First-principles data

- Cr<sub>2</sub>O<sub>6</sub>V (space group P4<sub>2</sub>/mnm, #136): r2SCAN+U computed band gap 0.0 eV